Computed values

At the ωB97M-V/SMD//B3LYP-D4 with no outer waters level, the uncharged aqueous species [Co(H2P2O7)(H2O)4] (octahedral, quartet, ligand bound by 2 phosphoryl O, protonated at phosphoryl O ×2; ligand, in any protonation state: pyrophosphate) shows a Wiberg bond order from Co to the ligand's phosphoryl O of 0.18, a lowest Wiberg bond order from Co to water of 0.15 and a highest Wiberg bond order from Co to water of 0.16.